formula  case  method  remark  O 1s binding energy shift without final-state effects, relative to the O average in the defect-free film [eV]  O 1s BE shift (initial state only, same atom, defective minus pristine) [eV]
InGaZnO4 (amorphous, low density, 4.75 g/cm³)  O atom (bonded to 1 In and 3 Zn; 3.25 Å from the defect) at interstitial H (charge +1; as a hydroxyl; nearest metals In at 2.6 Å, In at 2.6 Å, Zn at 2.8 Å, In at 2.8 Å and Zn at 3.0 Å)  r2SCAN  not checked against measurements; a learned potential made the glass; without the cell's charged background, about 0.2 eV higher per unit of positive charge; with the core hole its sign may differ  0.14  0.03